We ran optB88-vdW on BaSr2Ca3 (P4/mmm) and found that its calculated Eg is 0.00 eV.
We ran DFT (PBEsol) on Cd3Zn3S2Te4 (P3m1) (+3.38% shear strain between [1-100] and [0001]) (remark: without LO-TO splitting) and found that its highest Γ-point phonon frequency is 307 cm-1.
When NbTiSi (I4/mmm) is calculated with r2SCAN+rVV10 (remark: doubtful: it includes the strain energy of another functional's geometry), the formation energy from the elements is -0.67 eV per atom.
When Heusler ZrCu2In (at 2 GPa) is calculated with DFT-LDA, the average DOS within approximately ±0.2 eV of the Fermi level is 0.314 states/eV per atom and the average Fermi velocity is 7.126 10⁵ m/s.
We ran HISS on CoAl2 (P-62m) and found that its calculated Eg is 0.00 eV.
When ordered Cd0.5Hg0.5S (I-42d) is calculated with r2SCAN-L, the calculated Eg is 0.46 eV.
We ran OFR2 on Al8Ge (I4/mmm) (remark: doubtful: it includes the strain energy of another functional's geometry) and found that its formation energy from the elements is 0.06 eV per atom.
When Al2CO (aluminum monoxycarbide) (P-4m2) (-2% biaxial strain in the (001) plane) is calculated with RS-DDH, the calculated Eg is 1.91 eV.
We ran HSE06 hybrid DFT on Ba2Sn3O8 (C2/m) and found that its a is 12.60 Å, its unit-cell parameter b is 6.482 Å, its unit-cell parameter c is 5.465 Å, its D_calc is 6.011 g/cm3, its ⟨dNN⟩ is 2.137 Å and its β (conventional cell) is 110.1 °.
When LuRhH6 (R-3m) is calculated with r2SCAN meta-GGA, the calculated Eg is 1.20 eV.
We ran SevenNet-0 (machine-learned potential) on PdPtAgAl (I4/mmm) and found that its lowest q = 0 optical phonon frequency ν_opt (minus sign if imaginary) is 77.32 cm-1.
We ran mBEEF on CaO2 (C2/c) and found that its volume per atom is 12.9 Å3/atom.